crystal; symmetry; method; result
rhombohedral VCO3; R-3c; a test of r2SCAN+U's magnetic order (no splitting calculated); average altermagnetic splitting ⟨ΔE⟩ from HSE06 0.000 eV
monoclinic Co2FeSb3O12; P2_1/c; r2SCAN+U; "volumetric mass density 6.17 g cm⁻³; energy relative to competing phases 24 meV/atom"
orthorhombic MnPO4; C222_1; r2SCAN+rVV10; incompressibility 34 GPa
monoclinic TlSnS2; C2/m; r2SCAN; atomic volume 25 A^3/atom
orthorhombic RbBrCl2; Cccm; HSE06; calculated E_g^dir 2.81 eV
tetragonal Li5Fe4As4; P4mm; r2SCAN; magnetic moment per atom 0.0 μB/atom
hexagonal WBe2C2; P6_3/mmc; r2SCAN+rVV10; "volumetric mass density 9.33 g cm⁻³; cohesive energy (E_coh) 6.55 eV per atom"
cubic Sc3SnN; Pm-3m; r2SCAN; magnetic moment per atom 0.0 μB/atom
Rb2Ni3O4; R-3m; r2SCAN; magnetic moment per atom 0.0 μB/atom
orthorhombic BaSbCl; Pnma; HSE06; calculated band gap E_g 0.0 eV
cubic Ni3PdO4; Pm-3m; r2SCAN+U; "maximum local magnetic moment 1.68 μ_B; μ_0M_s 0.00 T; energy gain of the FM state over the most stable alternative spin configuration -89 meV per magnetic atom"
triclinic CuV2O6; P-1; PBE; magnetic moment per atom 0.0 μB/atom
α-TiNBr; Pmmn; HSE06; calculated E_g^dir 1.57 eV
hexagonal Mn3Co2Si3; P6_3/mcm; r2SCAN; formation enthalpy -0.4 eV per atom
orthorhombic K3AlP2; Ibam; r2SCAN; magnetic moment per atom 0.0 μB/atom
Mg3CdS4; R-3m; HSE06; formation enthalpy -1.3 eV per atom